DFT results

crystal, space group, functional, calculated density [g/cm³], ⟨dNN⟩ [Å], unit cell dimension a [Å], b-axis lattice constant [Å], unit cell dimension c [Å], β (conventional cell) [degrees]
monoclinic barium metavanadate (BaV2O6), "C2/m, #12", PBEsol, 3.475, 1.813, 11.70, 3.732, 7.457, 100.3